Computed values

[r2SCAN+rVV10] Ag2HfCl6, substitutional zinc on the silver site in a sheet, 1 out of 8: electron affinity χ = 4.16 eV
[HSE06] HfCoAl (P31m, No. 157), neutral hafnium antisite on the cobalt site (9-fold site), 27-site supercell, all Δμ = 0 relative to the elemental phases (remark: doubtful: it includes the strain energy of another functional's geometry): E_form = 2.78 eV
[PBEsol] Cu4Ni2SiGeO10 (Cm, No. 8) (remark: doubtful): volume per atom = 11.4 Å³/atom
[r2SCAN+SOC] Sc4InGeC2 (P-6m2, No. 187), neutral germanium antisite on the carbon site, periodic cell with 32 atoms: average DOS within approximately ±0.4 eV of the Fermi level = 0.421 states/eV per atom